{"compound": "hexagonal ZnNiCe", "space_group": "P-62m, #189", "method": "r2SCAN", "total magnetic moment per atom [Bohr magnetons per atom]": 0.1}
{"compound": "Y2ZnTe", "space_group": "Cmcm", "method": "r2SCAN", "remark": "the magnetic order is undecided", "total magnetic moment per atom [Bohr magnetons per atom]": 0.1}
{"compound": "orthorhombic Ni2YSi", "space_group": "Pnma, #62", "method": "PBEsol", "total magnetic moment per atom [Bohr magnetons per atom]": 0.0}
{"compound": "tetragonal CdCu2O4", "space_group": "I4_1/a, #88", "method": "r2SCAN", "total magnetic moment per atom [Bohr magnetons per atom]": 0.0}
{"compound": "hexagonal Cu2Rh3Sb", "space_group": "P-62m, #189", "method": "r²SCAN+rVV10", "total magnetic moment per atom [Bohr magnetons per atom]": 0.0}
{"compound": "tetragonal Cd4TeSe2S", "space_group": "I-42m, #121", "method": "HSE06", "total magnetic moment per atom [Bohr magnetons per atom]": 0.0}
{"compound": "orthorhombic Cu7Pu2", "space_group": "Cmcm, #63", "method": "r2SCAN", "total magnetic moment per atom [Bohr magnetons per atom]": 1.3}
{"compound": "Li2Mn2Si2O7", "space_group": "Ama2", "method": "r²SCAN+U", "total magnetic moment per atom [Bohr magnetons per atom]": 0.0}
{"compound": "tetragonal Th2Ge", "space_group": "I4/mcm, #140", "method": "r2SCAN", "total magnetic moment per atom [Bohr magnetons per atom]": 0.0}
{"compound": "tetragonal GaInCu2Se4", "space_group": "I-4, #82", "method": "r2SCAN", "total magnetic moment per atom [Bohr magnetons per atom]": 0.0}
{"compound": "RuCd3In8Sn4As16", "space_group": "I-4m2", "method": "r²SCAN+rVV10", "remark": "the magnetic order is undecided", "total magnetic moment per atom [Bohr magnetons per atom]": 0.0}
{"compound": "orthorhombic CdHgTeSe", "space_group": "I2_12_12_1, #24", "method": "r²SCAN+rVV10", "total magnetic moment per atom [Bohr magnetons per atom]": 0.0}
{"compound": "KDyS2", "space_group": "P63/mmc", "method": "r2SCAN", "remark": "4f moments left out", "total magnetic moment per atom [Bohr magnetons per atom]": 0.0}
{"compound": "orthorhombic AgLaAs2", "space_group": "Pbcm, #57", "method": "r2SCAN", "total magnetic moment per atom [Bohr magnetons per atom]": 0.0}
{"compound": "tetragonal BeZn3Se4", "space_group": "I-42m, #121", "method": "r2SCAN", "total magnetic moment per atom [Bohr magnetons per atom]": 0.0}
{"compound": "tau-boride Co21Zr2B6", "method": "r2SCAN", "total magnetic moment per atom [Bohr magnetons per atom]": 0.9}
{"compound": "tetragonal Pt3V2", "space_group": "I4/mmm, #139", "method": "r2SCAN", "total magnetic moment per atom [Bohr magnetons per atom]": 0.0}
{"compound": "stannite GaZn2CuSe4", "method": "HSE06", "total magnetic moment per atom [Bohr magnetons per atom]": 0.0}
{"compound": "Sr2Au3Sn", "space_group": "Pmm2", "method": "r²SCAN+rVV10", "total magnetic moment per atom [Bohr magnetons per atom]": 0.0}
{"compound": "SnSe2", "space_group": "I4/mcm", "method": "r²SCAN+rVV10", "total magnetic moment per atom [Bohr magnetons per atom]": 0.0}
{"compound": "orthorhombic In11Ni6Nd5", "space_group": "Cmmm, #65", "method": "r2SCAN", "remark": "4f moments left out", "total magnetic moment per atom [Bohr magnetons per atom]": 0.0}
{"compound": "trigonal Bi2Mg2Ca", "space_group": "P-3m1, #164", "method": "HSE06", "total magnetic moment per atom [Bohr magnetons per atom]": 0.0}
{"compound": "rhombohedral ZnK4As2", "space_group": "R-3m, #166", "method": "r²SCANh", "total magnetic moment per atom [Bohr magnetons per atom]": 0.0}
{"compound": "orthorhombic Fe2ThSiC", "space_group": "Cmcm, #63", "method": "r2SCAN", "total magnetic moment per atom [Bohr magnetons per atom]": 0.0}
{"compound": "orthorhombic Cu2SiSe2S", "space_group": "Cmc2_1, #36", "method": "r²SCANh", "total magnetic moment per atom [Bohr magnetons per atom]": 0.0}
{"compound": "cubic SnIn4Se4", "space_group": "Pa-3, #205", "method": "r²SCAN+rVV10", "total magnetic moment per atom [Bohr magnetons per atom]": 0.0}
{"compound": "monoclinic GaY6Te3Se2", "space_group": "C2/m, #12", "method": "r²SCAN+rVV10", "total magnetic moment per atom [Bohr magnetons per atom]": 0.0}
{"compound": "rhombohedral Co9Hf2Th", "space_group": "R-3m, #166", "method": "r2SCAN", "total magnetic moment per atom [Bohr magnetons per atom]": 0.9}
{"compound": "Ba7SnAs16S32", "space_group": "P1", "method": "HSEsol", "total magnetic moment per atom [Bohr magnetons per atom]": 0.0}
{"compound": "trigonal Pd2NaS3", "space_group": "P-3m1, #164", "method": "r2SCAN", "total magnetic moment per atom [Bohr magnetons per atom]": 0.0}
{"compound": "orthorhombic SnSc2Te4", "space_group": "Pnma, #62", "method": "r²SCAN+rVV10", "total magnetic moment per atom [Bohr magnetons per atom]": 0.0}
{"compound": "orthorhombic PdCoGe2", "space_group": "Pmc2_1, #26", "method": "r2SCAN", "total magnetic moment per atom [Bohr magnetons per atom]": 0.0}